DFT results

Within HSE06, Al1 Bi1 Te2 Zn2 (space group P3m1) is found to have a computed minimum direct band gap of 1.21 eV.
Within r2SCAN+U, CaCr2O4 (space group Fd-3m) is found to have a modulus of rigidity of 46 GPa and a Young's modulus E of 125 GPa.
Within r2SCAN, with independent particles, Ru3 Sc2 Zr1 (space group P4/mmm) is found to have an imaginary refractive index k of the film at 365 nm of 2.46 and a 365 nm refractive index (RI) of the film of 3.73.
Within linear response in PBEsol, C2 Mo1 Sc1 (space group P6_3/mmc) is found to have an electron-phonon coupling strength of 1.81.
Br1 H1 Mg1 O1 (space group P6_3mc) was studied in r2SCAN+rVV10, where its formation enthalpy equals -1.81 eV/atom.
Within DD-r2SCANH with spin-orbit coupling, Cd1 Ga2 P4 Si1 (space group I-4) is found to have a bandgap difference (lowest direct − fundamental, DD-r2SCANH) of 0.03 eV.
Within r2SCAN with the gap of HSE06, with independent particles, La1 O3 (space group Cmcm) is found to have an imaginary refractive index k of the film at 365 nm of 0.19 and a 365 nm refractive index (RI) of the film of 1.61.
Within r2SCAN+rVV10, Ba4 Bi3 F4 (space group I4/mmm) is found to have a maximum magnetic moment on an individual atom of 0.20 μ_B, a magnetisation μ0M of 0.01 T, a magnitude of the spin polarisation of the Fermi-level density of states of 20 % and an energy of the lowest non-ferromagnetic order relative to the ferromagnetic state of 12 meV per magnetic atom.
Within r2SCAN+rVV10, Al1 In1 Se3 (space group R3m) is found to have a modulus of rigidity of 19 GPa and a Young's modulus E of 49 GPa.
Within r2SCAN, Fe3Ga2Te3 (space group P-3m1) is found to have a bulk elastic modulus of 27 GPa.
Al12 Cu1 Tb4 (space group Im-3m) was studied in r2SCAN with the coupling to phonons, where its Sommerfeld constant γ from r2SCAN equals 14.06 mJ/(mol K²).
Within r2SCANh, C1 Ca2 Cl2 N2 (space group C2/m) is found to have a volume of 18.2 A^3/atom.
Within r2SCAN, Ge2 Ni3 (space group Pmma) is found to have a modulus of rigidity of 83 GPa and a Young's modulus E of 214 GPa.
Within r2SCAN+U, La3 Ni2 O9 Ta1 (space group P2_1/c) is found to have a maximum magnetic moment on an individual atom of 1.68 μ_B, a magnetisation μ0M of 0.00 T and an energy of the lowest non-ferromagnetic order relative to the ferromagnetic state of -52 meV per magnetic atom.
Ca1 Co2 O6 Si1 (space group C2/m) was studied in r2SCAN, where its electronic part of the relative permittivity at the r²SCAN level equals 4.43.
Within r2SCAN, VFeB3 (space group Cmcm) is found to have a net spin moment of 0.00 μB per atom.